With LAK on r2SCAN geometries, we obtain for an H atom (of a hydroxyl; nearest O at 0.981 and 1.80 Å; its O has Ga at 2.02 Å (which has 6 O), In at 2.23 Å (5 O), In at 2.48 Å (5 O)) at interstitial H (charge +1; as a hydroxyl; nearest metals In at 2.3 Å, Ga at 2.4 Å, In at 2.5 Å, Ga at 2.6 Å and Ga at 2.9 Å) in InGaZnO4 (amorphous) (remark: such values missed their lab check, which had only other elements; a learned potential made the glass) a C_Q (e²qQ/h) of ²H of 0.240 MHz and a quadrupolar asymmetry parameter ηQ of 0.04.